First-principles data

When a neutral missing S atom (v_S) in shandite-type Ni₃S₂Sn₂ is calculated with r2SCAN, the change of the net moment by a vacancy is 0.00 μB.